First-principles data

| Formula | Case | Theory | Remark | Result |
|---|---|---|---|---|
| amorphous oxide with a metal composition of In:Ga:Zn = 2:3:1 | 24 In atoms, defect-free, quenched sample 1 | r²SCAN | not checked against measurements; a learned potential made the glass | one-sigma scatter of initial-state 1s BE shifts among In atoms 0.27 eV; most negative initial-state In 1s XPS chemical shift from the mean binding energy -0.51 eV; largest upward shift of the In 1s core-level binding energy from its site-averaged value (initial-state model) 0.51 eV |
| interstitial H atom near the interface of a SiO$_{2}$ layer on Si(001) | 7.1 Å into the Si from interface 1, bonded to 2 Si at charge +1, bonded to 1 Si at charge -1 | TASK | one site in one model; its depth differs with its charge; the same calculation in HSE06 missed its lab check | effective correlation energy U (negative for negative-U behavior), charge state 0 -0.09 eV |
| W((CH3)3CN)2(N(CH3)2) adsorbed on W(110) | - | rev-vdW-DF2 | this method missed its lab check | formation energy taking W(s), CH$_{4}$(g), NH$_{3}$(g) and H$_{2}$(g) as the reference states 4.07 eV |
| TaCl$_{3}$(OSiH$_{3}$) + Cl⁻ channel of DEA to gaseous TaCl$_{4}$(OSiH$_{3}$) | - | B2GP-PLYP-D3(BJ)//ωB97X-D3(BJ) | not checked against measurements | thermochemical onset at 0 K 0.46 eV |